Calculated properties

According to PBE+D3, neutral O in an interstitial position (O<sub>i</sub>) in Ag<sub>3</sub>CuI<sub>4</sub> (P-43m) (32-atom supercell) has a calculated maximum bandgap in the neighbourhood of the Fermi energy of 0.916 eV and a calculated gap between the highest occupied and lowest unoccupied levels of 0.916 eV. At the MACE-MPA-0 (machine-learned potential) level, ordered Mg<sub>0.5</sub>Zn<sub>0.5</sub>SiO<sub>3</sub> (R3) shows a ΔH<sub>f</sub> of -2.57 eV atom⁻¹.